Computed values

We ran DFT-r2SCAN on a neutral native aluminum interstitial in tetragonal Al₆BaPt (space group P4/mmm) (32-atom cell) and found that its largest displacement of a host atom is 0.125 Å.
When a sheet of LaBr2 is calculated with WC, the calculated energy gap between occupied and unoccupied states is 0.000 eV.